[DFT (r2SCAN)] B2 TiRu, Ni(Ti), 1 in every 16 substituted: density of states within about 0.4 eV of the Fermi level = 0.356 states/eV per atom, spin polarisation near the Fermi level = -20.73 %, net spin moment of the cell = 2.198 μB, largest spin moment on one atom = 1.056 μB
[DFT (r2SCAN)] tetragonal Pt₄Au (I4/m), (100) slab, film thickness 9.4 Å: mean distance to the nearest neighbour = 2.697 Å, distance between the film's outermost nuclei = 8.335 Å, shortest distance between two atoms = 2.656 Å
[hybrid DFT (HSE06)] monoclinic Cu₃SnSb (P2₁/m): calculated band gap = 0.00 eV
[hybrid DFT (HSE06)] rock-salt scandium monosulfide: density of states within about 0.4 eV of the Fermi level = 0.395 states/eV per atom